First-principles data

alpha-quartz SiO2 [P3221], C on O's site next to interstitial Cu, charge +2, spin 1/2, about C1 symmetry, nucleus: O with 2 Si at 1.60 to 1.61 Å, 2.67 Å from the atom with the most spin by HSE06 (remark: may be spin-contaminated) -> net p-electron spin within the atom's projector augmented-wave sphere 0.027 electrons
an S vacancy with added 2 F near the interface of amorphous HfO2 on monolayer MoS2, 1.5 Å into the monolayer MoS2 from interface 1 by HISS (remark: one site in one model; includes a wider rearrangement of the stack; not checked against measurements) -> E$_{bind}$(2 F) referenced to free atoms, positive for binding, q = +1 for both initial and final states 7.32 eV
4H-silicon carbide [P6$_3$mc, hexagonal], substitutional vanadium impurity at the Si site neighboring interstitial H, 4H polytype, charge 0, spin 1, on the quasi-cubic site of Si, about Cs symmetry, nucleus: C with 3 Si at 1.84 Å and 1 V at 1.97 Å, 1.97 Å from the atom with the most spin, mean of 2 alike by r²SCAN on HSE06 geometries (remark: in a test radical the isotropic part was over 25% off the all-electron value) -> isotropic HFCC for ¹³C -9.39 MHz, ¹³C anisotropic hyperfine parameter b (A∥ = a + 2b) 1.66 MHz
amorphous InZnO_x (In/Zn = 5/1), In atom (bonded to 5 O at 2.12 to 2.22 Å), defect-free quenched configuration #4 by r2SCAN (remark: such values missed their lab check, which had only other elements; a learned potential made the glass) -> indium-115 quadrupolar coupling C_Q 203 MHz, η (EFG) 0.87
single Al adatom on monolayer h-BN by r²SCAN+rVV10 (remark: this method missed its lab check on metal adatoms) -> adatom binding energy relative to the free atom (negative = bound) -0.297 eV
gaseous BH3(PH3), name: trihydrido(phosphine)boron by binary-encounter-Bethe (BEB) theory on G0W0 levels//ωB97X-D3(BJ) (remark: not checked against measurements) -> electron energy at the peak of the ionisation cross section 62 eV
the aqueous conversion of [BaCl(H2O)7]⁺ (distorted dodecahedral, singlet) to [BaCl(H2O)6]⁺ (pentagonal bipyramidal, singlet), balanced by liquid water by r²SCAN-D4/SMD//B3LYP-D4 with no outer waters (remark: not checked against measurements) -> standard Gibbs energy change (ΔG°, 25 °C) 8.6 kJ/mol
ordered Hf$_{0.5}$Zr$_{0.5}$O$_2$ [P$\bar{1}$, triclinic], point defect Li$_\text{Hf}$, ordered phase of the alloy by HSE06 (remark: a charge may not be stable; the host's gap may be too narrow) -> transition level ε(+/0) measured from the VBM 1.55 eV, transition level ε(+/0) measured down from the CBM 3.90 eV, transition level ε(0/−) measured from the VBM 1.60 eV, transition level ε(0/−) measured down from the CBM 3.85 eV
dissociation of adsorbed AlH$_2$Cl into AlH$_2$* and Cl* on Al-terminated Ni$_2$Al$_3$(10$\bar{1}$1) by r²SCAN+rVV10//rev-vdW-DF2 (remark: this method puts whole depositions too far uphill) -> reaction energy for separately adsorbed reactants and products -0.18 eV
reaction Ir(MeCp)(cod)* → Ir(cyclo[C(CH2)CHCHCHCH])(cod)* + H* on Ir(111) precovered with 5.0 O per nm², 1.61 nm² cell, cod: 1,5-cyclooctadiene by rev-vdW-DF2 (remark: this method missed its lab check on clean surfaces' barriers) -> activation energy from the adsorbed reactant 0.71 eV, difference in gas-referenced transition-state energy between the covered and clean surfaces (covered − clean) -0.10 eV
orthorhombic hafnium oxide [Pca2$_1$, orthorhombic], La$_\text{Hf}$-Si$_\text{Hf}$ pair, charge 0, spin 1/2, about C1 symmetry, nucleus: Hf with 7 O at 2.05 to 2.23 Å, 2.23 Å from the atom with the most spin by DD-PBE0 on HSE06 geometries (remark: a lower, rearranged state exists; the electron may be partly the host's own; the isotropic part lacks core polarization) -> isotropic component of the ¹⁷⁷Hf hyperfine tensor -16.9 MHz, dipolar ¹⁷⁷Hf hyperfine coupling constant T (A∥ = a$_{iso}$ + 2T) -0.59 MHz
GaN(10$\bar{1}$0) clean surface, reaction B(C2H5)3(g) → B(C2H5)2* + C2H5* (dissociative adsorption; B(C2H5)2 goes to the N atom and C2H5 to the Ga atom) at two top atoms that face each other across a trough (bare Ga and bare N), surface supercell of 1.32 nm² by r²SCAN+rVV10 (remark: this method missed its lab check on barriers) -> activation barrier from the adsorbed state 0.55 eV, TS energy vs. separated reactants -1.09 eV, activation energy for the back reaction 0.79 eV, overall kinetic barrier (largest cumulative energy climb between any state and a later one) 0.55 eV